crystal	symmetry	theory	calculated band-gap energy [eV]
copper mercury indium sulfide Cu₂HgIn₂S₅	Cm	hybrid DFT (HSE06)	0.8